DFT results

Within PBEsol, Hf randomly substituted for Ta in tantalum metal (Ta) in Im-3m, no. 229 (N_defects/N_sites = 3.0/100) is found to have a typical Hf–Hf nearest-neighbor distance of 4.74 Å, a typical separation of Hf from its nearest Ta neighbour of 2.88 Å and a typical Ta–Ta nearest-neighbor distance of 2.82 Å.